r2SCAN+U run on Ag3Cu5O4 in C2/m finished: magnetization M = 0.0 μ_B/atom
r2SCAN+rVV10 run on Ca4Sn4Te7Se in I4mm finished: magnetization M = 0.0 μ_B/atom